| Crystal | Space group | System | Functional | Remark | Result |
|---|---|---|---|---|---|
| H_Mo defect 1.2 Å beneath the Si-terminated hexagonal MoSi2(10-11) surface | - | H at the vacancy edge, cost of creating the vacancy included | RPBE on rescaled rev-vdW-DF2 geometries | the same calculation in rev-vdW-DF2 missed its lab check on pure metals; metastable, as the impurity lies lower away from the site | replacement energy of Mo by H, with ½ H2(g) as the H source and solid Mo as the Mo reservoir 2.32 eV; ΔE_seg (this site minus the equivalent site at 4.6 Å depth) -1.23 eV |
| gas-phase dissociation SiCl2(OSiMe3) → SiCl(OSiMe3) + Cl | - | - | CCSD(T)//ωB97X-D3(BJ) | not checked against measurements | ΔE_diss(0 K) 2.73 eV |
| pristine Pt(111) | - | ordered monolayer of the phosphonic acid C6H7O3P (R-PO(OH)2 → RPO3* + H2, R = phenyl), 4.28 molecules/nm², 2 per cell | rev-vdW-DF2 | not checked against measurements | energy of reaction per attached molecule starting from the unfunctionalised substrate and the gas (negative if downhill) -0.21 eV; SAM formation energy per area vs the unfunctionalized surface and gas-phase precursor (favorable when negative) -0.9 eV/nm²; surface work function prior to functionalisation 5.99 eV |
| reaction Al(CH3)(Cp)* → Al(Cp)* + CH3* on Al-terminated Ni2Al3(10-11) | - | - | optB88-vdW//rev-vdW-DF2 | the same calculation in rev-vdW-DF2 missed its lab check; the barrier may be too low, as DFT didn't follow the whole path | reaction barrier measured from the adsorbed reactant 0.40 eV |
| NO adsorbed on Mo(110) precovered with 2.3 (EtCp) per nm² | - | 1.75 nm² cell | rev-vdW-DF2 | this method missed its lab check on clean surfaces | binding energy to the surface (negative if bound) -3.76 eV |
| rhombohedral bismuth selenide | R-3m | antimony substituting for selenium, 6c Wyckoff site, 3-fold coordinated by bismuth at 2.85 Å on average, optimal growth conditions for incorporation, antimony and selenium chemical potentials of 0 and -0.71 eV relative to the pure elements | r2SCAN+rVV10 with HSE06 band edges | an unsure finite-size correction; not checked against measurements | formation energy at the VBM for charge state +5 -0.24 eV |
| D1a WNi4 | - | - | TASK | not checked against measurements | Fermi surface area (both spin channels included) 25.0 Å⁻²; average Fermi velocity 2.89 ×10⁵ m/s; DOS at E_F 0.813 states/(eV atom) |
| subsurface O_i below TiN(100) | - | 1.4 × 10¹⁴ O atoms/cm², most stable position down to a depth of 2.15 Å | RPBE on rescaled rev-vdW-DF2 geometries | the same calculation in rev-vdW-DF2 missed its lab check on pure metals; a host atom moved far off its site | absorption energy E_abs (O from gaseous H2O minus H2, negative values exothermic) 2.95 eV; ΔE relative to on-surface O 3.40 eV |